Calculated properties

Zr2ON2 in C2/m by DFT (r2SCAN) (remark: no self-trapped carrier was found) -> STH binding energy 0.00 eV
CaPdF4 in I4/mcm by DFT (r2SCAN) -> mass density 4.65 g/cc, cohesive energy 4.36 eV atom⁻¹; vs lab value: density 4.58 g/cm³ (KBrF4 type, X-ray)